formula & symmetry & case & functional & result \\
\hline
CAuClSe & Cmcm & -1.5% biaxial strain in the (010) plane & rVV10 & volume 25.3 Å³/atom \\
PbLa$_{2}$I$_{2}$ & R$\bar{3}$m & -0.5% biaxial strain parallel to (001) & HSE06+D3 & lattice constant a 4.630 Å; lattice constant c 32.87 Å; density 6.031 g/cm³; mean distance to the nearest neighbour 3.257 Å; shortest distance from La to its first shell of neighbours 3.223 Å; longest distance from La to its first shell of neighbours 3.311 Å \\
ScRbS$_{2}$ & P6$_{3}$/mmc & with the lattice vectors of CsScS$_{2}$ & r2SCAN+D3(BJ)+SOC & mean electron effective mass 0.73 m_e \\
NbTaMn$_{4}$O$_{9}$ & P3c1 & - & PET-OMat-S (machine-learned potential) & bulk modulus 139 GPa \\